[rev-vdW-DF2] low-cristobalite SiO2(101) (single-silanol coverage: 4.9 nm⁻²), band of the Si-O stretch of O bonded to Mo and Si (one mode per cell) at the reacting site after the step O-MoOCl3* + H2O → O-MoOCl2(OH)* + HCl (earlier: MoOCl4 binds at O-H and loses Cl as HCl), 1.6 nm² cell (remark: such values missed their lab check in r2SCAN+rVV10; the product may have lower forms): harmonic wavenumber = 973 cm-1